Compound	Symmetry	Case	Method	Remark	Result
aluminium nitride	-	lithium–oxygen complex (Li_Al–O_N), charge 0, spin 1/2, about Cs symmetry, nucleus: N with 3 Al at 1.89 Å and 1 Li at 2.35 Å, with the most spin	r2SCAN on HSE06 geometries	in a test radical the isotropic part was over 25% off the all-electron value	isotropic ¹⁴N hyperfine coupling a 39.6 MHz; axial ¹⁴N hyperfine coupling b (A∥ = a + 2b) 31.8 MHz
outdiffusion of sulfur at the NiSi2(111) surface with Si termination	-	2.0 S atoms/nm², from its most stable site 2.58 to 5.16 Å deep to that up to 2.58 Å deep	rev-vdW-DF2	not checked against measurements; a whole plane shifted sideways, so it may depend on the slab's size; not the effective barrier, as the route passes a lower minimum that would trap the atom	energy of the saddle point relative to the starting site (without zero-point energy) 0.48 eV
monoclinic HfO2	P21/c	N on O's site next to Ta on Hf's site, on the O site with 3 Hf neighbours at a mean 2.08 Å, net spin 0 μB at charge +2 and 1 μB at charge +1	HSE06	one charge is never the lowest (negative U); a lower electronic state was found; the carrier changes its orbital on the way; one vibration describes it poorly; from an extrapolated curve; such barriers missed their lab check, and real ones can be far lower	classical capture barrier from the configuration-coordinate curves (electron capture at charge +2) 0.01 eV
OH-terminated amorphous InGaZnO4 (6.9 OH nm⁻²)	-	band of the O-H stretch of hydrogen-bonded OH bonded to Ga and In (one mode per cell) at the reacting site after the step O-SiH3* + H2O → O-SiH2(OH)* + H2 (earlier: SiH3(NiPr2) binds at O-H and loses NiPr2 as HNiPr2), 1.2 nm² cell	PBEsol	one small patch, and a learned potential made the glass; the product may have lower forms	mean length of the stretching bonds 1.013 Å
hydroxylated α-Al2O3(1-102), with 4.1 terminal OH and 4.1 bridging OH per nm², after replacing 8.2 OH per nm² by Cl	-	1.22 nm² cell	r2SCAN+rVV10	a rebuilt layer, which a real surface needn't reach; from a provisional projection; the starting surface has a lower form	mean ICOHP of the intact back bonds to O before the modification (surface Al bonded to 1 Cl of the added atoms) -4.55 eV; mean ICOHP of the intact back bonds to O after the modification (surface Al bonded to 1 Cl of the added atoms) -4.83 eV
Al1 Os1	Pm-3m, cubic	manganese diffusion by exchange with a vacancy, on Os's site, paired with a vacancy of Os, rich limits set by the pure elements or spontaneous vacancies, ignoring other compounds	optB86b-vdW on r2SCAN geometries	the same calculation in r2SCAN missed its lab check; an upper bound; diffusion in real samples may be far faster	activation energy of diffusion with equilibrium vacancies (Os-rich) 4.11 eV; activation energy of diffusion with equilibrium vacancies (Al-rich) 3.37 eV
4H-carborundum	P63mc, hexagonal	magnesium–scandium complex (Mg_Si–Sc_Si), 4H polytype, charge +1, spin 2, on the hexagonal site of Si and the quasi-cubic site of Si, about Cs symmetry	r2SCAN on HSE06 geometries	the ground state is unsure	net spin on all the C atoms 3.62 electrons; net spin on all the Mg atoms 0.15 electrons; net spin on all the Sc atoms 0.14 electrons; net spin on all the Si atoms 0.10 electrons
silicon(IV) oxide	P42/mnm, tetragonal	rutile-type structure, in tension along [100], other stresses relaxed	r2SCAN	-	transverse strain (along [010], at 1% tensile strain) -0.4 %; transverse strain (along [010], at 2.5% tensile strain) -0.9 %; transverse strain (along [010], at 5% tensile strain) -1.6 %; transverse strain (along [010], at 7.5% tensile strain) -2.1 %; transverse strain (along [010], at 10% tensile strain) -2.4 %
bond scission of adsorbed OCHCH2CO that gives CHCH2CO* and O* on iridium (100)	-	-	r2SCAN+rVV10//rev-vdW-DF2	the same calculation in rev-vdW-DF2 missed its lab check	activation barrier from the adsorbed reactant 0.60 eV
clean Si(001)-2×1, with its top two layers of Ge	-	band of the scissor of AsH2 bonded to Ge (one mode per cell) at the reacting site after the step AsH3(g) → AsH2* + H* (at the two atoms of one dimer (bare Ge and bare Ge)), 2.4 nm² cell	rev-vdW-DF2	the product may have lower forms	harmonic wavenumber 939 cm-1
ruthenium monosilicide	Pm-3m, cubic	under a constant hydrostatic pressure of 4 GPa, in tension along [100], other stresses relaxed, stress and strain counted from the hydrostatic state	r2SCAN	past the first instability in r2SCAN	strain enthalpy (at 8.8% tensile strain) 114.4 meV/atom; strain enthalpy (at 10% tensile strain) 142.0 meV/atom; strain enthalpy (at 10.9% tensile strain) 161.9 meV/atom; strain enthalpy (at 12.5% tensile strain) 197.2 meV/atom; strain enthalpy (at 15% tensile strain) 249.2 meV/atom
C on S's site beside a vacancy of S in the same plane in free-standing monolayer 2H-WS2	-	-	dielectric-dependent range-separated hybrid r2SCAN	a charge is only barely stable; such values missed their lab check	transition level above valence band (+1/0) 0.12 eV; transition level below conduction band (+1/0) 2.81 eV; transition level relative to the vacuum level (+1/0) -6.32 eV
diamond (carbon)	-	beryllium–silicon complex (Be_C–Si_C), charge -1, spin 1/2, about C3v symmetry, nucleus: C with 4 C at 1.54 to 1.56 Å, 4.23 Å from the atom with the most spin, mean of 3 alike	DD-PBE0 on HSE06 geometries	-	isotropic ¹³C hyperfine coupling a 7.83 MHz; axial ¹³C hyperfine coupling b (A∥ = a + 2b) 0.62 MHz; net spin on the atom (in its Voronoi cell) 0.004 electrons
hexagonal ZnO (P63mc) in which Ta substitutes for 1.39% of the Zn (dopant concentration 5.9×10²⁰ cm⁻³)	-	periodic array of neutral dopants, at the undoped r2SCAN lattice, site symmetry 3m, no spin-orbit coupling	LAK on r2SCAN geometries	not checked against measurements; another form is close in energy, and other methods may prefer it; one dopant per cell can't show mixed charge states	number of free electrons per dopant 1
single Bi atom adsorbed at the B step edge (triangular microfacet) of Pt(111)	-	-	RPBE	the same calculation in r2SCAN+rVV10 missed its lab check on barriers	hopping barrier on the upper terrace 0.237 eV
amorphous In-Ga-Zn-O (In:Ga:Zn = 2:1:2)	-	O atom (bonded to 3 In and 1 Ga; to 4 In without the defect; 3.46 Å from the defect) at an O vacancy holding two H (charge 0; as two H on metals; the missing O was bonded to 1 In, 1 Ga and 1 Zn; nearest metals Ga at 1.7 Å, Zn at 2.1 Å, In at 2.2 Å, Zn at 3.4 Å and Ga at 3.5 Å)	HSE06 on r2SCAN geometries	such values missed their lab check; a learned potential made the glass	quadrupole coupling C_Q of ¹⁷O 3.21 MHz
Mo/o-Hf0.5Zr0.5O2/Mo stack in short circuit ((001)-oriented Pca2_1 film, (110)-oriented metal)	-	8 cation planes thick, ordered alloy, bcc Mo strained to fit the film, abrupt single-domain model, polarization counted from cubic fluorite, with W in place of all the outermost cations and 1 O added for each outermost cation at its top interface, polarized toward the top interface	TASK on r2SCAN+rVV10 geometries	not checked against measurements	out-of-plane electric field in the film (negative if it opposes the polarization) 0.5 MV/cm
rock salt AlN with As on 8.33% of the anion sites	-	stress-free, Al48N44As4 cell	PBEsol	the same calculation in r2SCAN+rVV10 missed its lab check	energy relative to the wurtzite phase 367.1 meV per formula unit
non-crystalline In-Ga oxide of metal composition In:Ga = 1:2	-	In atom (with a share of the trapped electrons; neighbours O at 2.16, 2.20, 2.22 and 2.22 Å; nearest metal In at 2.87 Å; 2.96 Å from the defect) at an O vacancy holding one H (charge -1; as H on metal; the missing O was bonded to 1 In and 2 Ga; nearest metals Ga at 1.8 Å, In at 2.1 Å, Ga at 2.4 Å, In at 3.0 Å and Ga at 3.6 Å)	HSE06 on r2SCAN geometries	such values missed their lab check, which had only other elements; a learned potential made the glass; it may ionize in a larger cell; metals trap two of the electrons, and in HSE06 such forms are almost never as stable as charge +1	quadrupole coupling C_Q of ¹¹⁵In 223 MHz; field-gradient asymmetry η 0.42
fifth intermediate in the aqueous cleavage of the Ge-N bond of GeF3-NHGe(OH)3 (a cluster model of the oxidised surface of a nitride of Ge) by HF2⁻	-	3 further explicit waters, etchant at 1 mol/L, associative path; at this point: adduct	B3LYP-D4/C-PCM	-	Ge-N distance (bond to the leaving group) 2.059 Å; Ge-O distance (new bond) 1.897 Å; angle between the new bond and the bond to the leaving group 90 degrees
O-deficient, Mg-doped monoclinic Hf0.25Zr0.75O2 (P21/c), 3.12% of cation sites holding Mg and 1.56% of O sites empty for charge neutrality	-	stress-free, one quasi-random Zr24Hf7MgO63 cell	HSE06 on r2SCAN+rVV10 geometries	not checked against measurements	highest filled level relative to the polar Pca21 phase's (aligned at the anions) 0.01 eV; lowest empty level relative to the polar Pca21 phase's (aligned at the anions) 0.13 eV
F-covered bixbyite In2O3(111) with 3.4 F atoms per nm²	-	ligand transfer F* + AlCl(CH3)2 → CH3* + AlFCl(CH3), which hands CH3 to a top In atom (originally bonded to 3 O and 3 F; already with 1 CH3 in place of as many F), 1.78 nm² cell	r2SCAN+rVV10	the ligand ends on another atom	C-In distance in the product between the atoms that were meant to bond 4.78 Å
wolfram	Im-3m, cubic	ordered alloy with lead at a site fraction x = 1/16 on the tungsten sublattice, neutral W15Pb cell of symmetry Pm-3m, in tension along [100], other stresses relaxed	r2SCAN	-	transverse strain (perpendicular to the load and to [010], at 1% tensile strain) -0.3 %; transverse strain (perpendicular to the load and to [010], at 2.5% tensile strain) -0.8 %; transverse strain (perpendicular to the load and to [010], at 5% tensile strain) -1.5 %; transverse strain (perpendicular to the load and to [010], at 7.5% tensile strain) -2.3 %; transverse strain (perpendicular to the load and to [010], at 10% tensile strain) -3.1 %; transverse strain (perpendicular to the load and to [010], at 12.5% tensile strain) -4.0 %
the aqueous equilibrium [WO3(OH)]⁻ + C6H6O3 ⇌ [WO2(C6H5O3)(OH)2]⁻	-	ligand, in any protonation state: maltolate	ωB97M-V/C-PCM//B3LYP-D4 with no outer waters	not checked against measurements, and ωB97M-V/SMD's mean absolute error on binding constants is 9.3 log units	log10 of the equilibrium constant at 25 °C 5.2
a-GeS2	-	reaction S-S + H2O → S-OH + H-S of one molecule with one S-S bond, at one 2.06 Å bond picked as typical, with the attacked S bonded to 1 S and 1 Ge, and the leaving S to 1 S and 1 Ge at an angle of 102° to the bond, in the product	r2SCAN+rVV10	a learned potential made the glass	distance from the attacked S to the leaving S 3.69 Å; distance from the attacked S to the molecule's O 1.65 Å; distance from the molecule's O to the transferred H 4.23 Å; distance from the leaving S to the transferred H 1.35 Å
amorphous In-Ga-Zn-O (In:Ga:Zn = 5:1:3)	-	Zn atom (bonded to 4 O; 2.78 Å from the defect) at interstitial H (charge -1; as H on metal; nearest metals In at 1.8 Å, In at 1.9 Å, Zn at 2.8 Å, Ga at 2.9 Å and Zn at 3.2 Å)	LAK on r2SCAN geometries	such values missed their lab check; a learned potential made the glass; usually not the lowest form at this charge	quadrupole coupling C_Q of ⁶⁷Zn -19.6 MHz
AlH(CH3)2 adsorbed on Al-terminated Al3Ta(110) precovered with 17.9 Ta per nm²	-	1.4 nm² cell	optB88-vdW//rev-vdW-DF2	the same calculation in rev-vdW-DF2 missed its lab check on clean surfaces; it may split as it lands	adsorption energy (negative if bound) -3.45 eV; change in adsorption energy from the clean surface (positive if weaker) -1.80 eV
vacuum-separated ZrO2 (101) slab containing 6 cation planes and constructed from the tetragonal structure (space group P42/nmc)	-	indexed on a 3.6 × 3.6 × 5.2 Å cell, bare, doped with 1 N for O and 1 F for O per 45 Å² cell, dopants in the second cation layer	one-shot HSE06 on r2SCAN+rVV10 orbitals and geometries	the same calculation in r2SCAN+rVV10 missed its lab check	segregation energy from the film's middle (negative if favorable) -0.289 eV per N
gallium(III) antimonide	-	hydrogen at an interstitial site (H_i), charge +1	r2SCAN	-	distance from H to Sb (the nearest Sb) 1.77 Å; distance from H to Ga (the nearest Ga) 1.80 Å; distance from H to Sb (the 2nd to 4th nearest Sb) 3.42 Å; distance from H to Ga (the 2nd to 4th nearest Ga) 3.48 Å
heavily Pb-doped 4H-SiC (P6_3mc) with 2.78% substitution on the C sublattice (1.3×10²¹ cm⁻³)	-	periodic array of neutral dopants, site beside 4 Si (hexagonal), at the undoped r2SCAN lattice, site symmetry 3m, no spin-orbit coupling	HSE06 on r2SCAN geometries	not checked against measurements; another form is close in energy, and other methods may prefer it	calculated mean energy of the lowest impurity band in the gap (above the valence band edge) 0.63 eV; calculated bottom of the lowest impurity band in the gap (above the valence band edge) 0.54 eV; calculated top of the lowest impurity band in the gap (above the valence band edge) 0.85 eV; filling of the lowest impurity band in the gap 100 %; share on Pb of the lowest impurity band in the gap 35 %; share on Pb's neighbors of the lowest impurity band in the gap 24 %
step NH3* → NH2* + H* on hfac-precovered Rh(111) (1.3 hfac/nm²)	-	1.57 nm² cell, hfac: hexafluoroacetylacetonate	rev-vdW-DF2	this method missed its lab check on clean surfaces' barriers; the clean surface's cell may differ in width	energy of the transition state less that on the clean surface, both relative to the gas -0.15 eV
gas-phase protolysis Ni(CH2CHCH2)Cp + (CH3)3CNH2 → Ni((CH3)3CNH)Cp + CH3CHCH2	-	-	transition-state theory with Eckart tunneling on r2SCAN-D4//ωB97X-D3(BJ)	the same calculation in ωB97M-V missed its lab check on rates; needs a change of spin, so may be far slower	log10 of the rate constant in cm³ molecule⁻¹ s⁻¹ (100 °C, triplet path, high-pressure limit) -28.4; log10 of the rate constant in cm³ molecule⁻¹ s⁻¹ (200 °C, triplet path, high-pressure limit) -25.6; log10 of the rate constant in cm³ molecule⁻¹ s⁻¹ (300 °C, triplet path, high-pressure limit) -23.7; log10 of the rate constant in cm³ molecule⁻¹ s⁻¹ (400 °C, triplet path, high-pressure limit) -22.3